Calculated properties

According to TASK, substitutional nitrogen (N_O) with additional fluorine near the a-Al2O3/a-InGaZnO4 heterointerface (in the amorphous InGaZnO4, 0.2 Å away from interface 1) (remark: one site in one model; a metastable level in HSE06; includes a wider rearrangement of the stack; its depth differs with its charge; the same calculation in HSE06 missed its lab check) has a defect level (+2/+1) above E_V of a-InGaZnO4 of 1.11 eV.
At the HISS level, substitutional carbon (C_O) with additional hydrogen near the a-HfO2/a-InGaZnO4 heterointerface (in the amorphous InGaZnO4, 0.9 Å away from interface 1) (remark: one site in one model; the glass itself may hold the carrier; includes a wider rearrangement of the stack; an unsure charge correction; the same calculation in HSE06 missed its lab check) shows a defect level (+5/+3) above E_V of a-InGaZnO4 of 3.36 eV.
At the TASK level, V_O with added N near the a-SiO2/a-InGaZnO4 interface (model 2) (in the amorphous InGaZnO4, 2.3 Å away from interface 1) (remark: one site in one model; a metastable level in HSE06; the glass itself may hold the carrier; the defect moves or rebonds away from this site; a nearby site is lower; a lower state of another sort isn't counted; includes a wider rearrangement of the stack; an unsure charge correction; the same calculation in HSE06 missed its lab check) shows a defect level (+5/+4) above E_V of a-InGaZnO4 of 1.54 eV.